{"formula": "K3Na3As2", "sg": "P-3m1", "case": "temperature: 300", "xc": "Boltzmann equation in PET-MAD, on a structure that the potential relaxed and DFT didn't", "relative weight of the Wigner coherence term in κ_lat at 300 K (BTE with an ML interatomic potential) [%]": 30, "4ph share of the total scattering rate of heat-carrying phonons at 300 K (phonon BTE with an ML potential) [%]": 15, "MLIP-BTE mean free path Λ50 at 50% thermal conductivity accumulation at 300 K [nm]": 7.3}
{"formula": "Na4UO5", "sg": "I4/m", "case": "temperature: 300", "xc": "Boltzmann equation in PET-OMat, on a structure that the potential relaxed and DFT didn't", "relative weight of the Wigner coherence term in κ_lat at 300 K (BTE with an ML interatomic potential) [%]": 6, "4ph share of the total scattering rate of heat-carrying phonons at 300 K (phonon BTE with an ML potential) [%]": 11, "MLIP-BTE mean free path Λ50 at 50% thermal conductivity accumulation at 300 K [nm]": 36.3}
{"formula": "HgBeF4", "sg": "I4_1/a, No. 88", "case": "temperature: 300", "xc": "Boltzmann equation in PET-MAD, on a structure that the potential relaxed and DFT didn't", "relative weight of the Wigner coherence term in κ_lat at 300 K (BTE with an ML interatomic potential) [%]": 16, "4ph share of the total scattering rate of heat-carrying phonons at 300 K (phonon BTE with an ML potential) [%]": 11, "MLIP-BTE mean free path Λ50 at 50% thermal conductivity accumulation at 300 K [nm]": 6.5}
{"formula": "Ga2MoO6", "sg": "P42/mnm", "case": "temperature: 300", "xc": "Boltzmann equation in PET-MAD, on a structure that the potential relaxed and DFT didn't", "relative weight of the Wigner coherence term in κ_lat at 300 K (BTE with an ML interatomic potential) [%]": 18, "4ph share of the total scattering rate of heat-carrying phonons at 300 K (phonon BTE with an ML potential) [%]": 8, "MLIP-BTE mean free path Λ50 at 50% thermal conductivity accumulation at 300 K [nm]": 6.2}
{"formula": "Li3Sr2Cu2N3", "sg": "Cmmm, No. 65", "case": "temperature: 300", "xc": "Boltzmann equation in PET-MAD, on a structure that the potential relaxed and DFT didn't", "relative weight of the Wigner coherence term in κ_lat at 300 K (BTE with an ML interatomic potential) [%]": 3, "4ph share of the total scattering rate of heat-carrying phonons at 300 K (phonon BTE with an ML potential) [%]": 11, "MLIP-BTE mean free path Λ50 at 50% thermal conductivity accumulation at 300 K [nm]": 17.8}
{"formula": "KZn2ON", "sg": "P3m1", "case": "temperature: 300", "xc": "Boltzmann equation in PET-MAD, on a structure that the potential relaxed and DFT didn't", "relative weight of the Wigner coherence term in κ_lat at 300 K (BTE with an ML interatomic potential) [%]": 2, "4ph share of the total scattering rate of heat-carrying phonons at 300 K (phonon BTE with an ML potential) [%]": 8, "MLIP-BTE mean free path Λ50 at 50% thermal conductivity accumulation at 300 K [nm]": 14.4}
{"formula": "Ce2N2S", "sg": "P-3m1, No. 164", "case": "temperature: 300", "xc": "Boltzmann equation in PET-OMat, on a structure that the potential relaxed and DFT didn't", "relative weight of the Wigner coherence term in κ_lat at 300 K (BTE with an ML interatomic potential) [%]": 1, "4ph share of the total scattering rate of heat-carrying phonons at 300 K (phonon BTE with an ML potential) [%]": 4, "MLIP-BTE mean free path Λ50 at 50% thermal conductivity accumulation at 300 K [nm]": 66.9}
{"formula": "CeHgN2", "sg": "R-3m, No. 166", "case": "temperature: 300", "xc": "Boltzmann equation in PET-OMat, on a structure that the potential relaxed and DFT didn't", "relative weight of the Wigner coherence term in κ_lat at 300 K (BTE with an ML interatomic potential) [%]": 1, "4ph share of the total scattering rate of heat-carrying phonons at 300 K (phonon BTE with an ML potential) [%]": 12, "MLIP-BTE mean free path Λ50 at 50% thermal conductivity accumulation at 300 K [nm]": 72.0}